According to LDA, Hg2Pb3S4Se [I-4m2] has an orientationally averaged effective hole mass (harmonic average) of 0.592 m_0. At the r²SCAN+D3(BJ) level, C32H34N2O2S2 [P-1] (3 GPa) (remark: doubtful) shows a conduction-band effective mass of 1.75 m_0. According to WC, MgPdGa [I4mm] has an elastic stiffness c13 of 67.47 GPa, an elastic stiffness c33 of 106.6 GPa, an elastic stiffness c44 of 66.20 GPa and an isotropic Poisson ratio (VRH) of 0.307. According to mBEEF, Ti2Pt8Zn3InGa2 [I4/mmm] has a theoretical energy band gap of 0.00 eV.